First-principles data

At the PBE level, Co3Fe (P-6m2) shows an energy of formation of 0.05 eV/atom.
At the LDA level, Mg3S2Se (P31m) (remark: doubtful: it includes the strain energy of another functional's geometry) shows an energy of formation of -1.35 eV/atom.